{"compound": "ordered Mg0.25Hg0.75S0.625Se0.375", "space_group": "No. 156", "system": "(11-20) plane strained biaxially by -1.2%", "method": "DFT-r2SCAN", "energy relative to the unstrained structure [meV/atom]": 1.605, "average in-plane stress (σxx + σyy)/2 (tensile > 0) [GPa]": -0.797}
{"compound": "Y4Hf3", "space_group": "I4/mmm", "system": "+3% biaxial strain in the (001) plane", "method": "DFT-PBEsol", "energy relative to the unstrained structure [meV/atom]": 9.596, "average in-plane stress (σxx + σyy)/2 (tensile > 0) [GPa]": 1.978}